Ca3Al (Cmcm) was studied in GGA-PBE, where its V/N equals 34.7 Å^3/atom.
CuTaO₃ (C2/m) was studied in r²SCAN, where its V/N equals 14.5 Å^3/atom.
AgFeCl5 (P21/m) was studied in r2SCAN+rVV10, where its V/N equals 27.5 Å^3/atom.
Within GGA-PBE, Y₃Pt₄Ga₄ (Immm) is found to have a V/N of 19.3 Å^3/atom.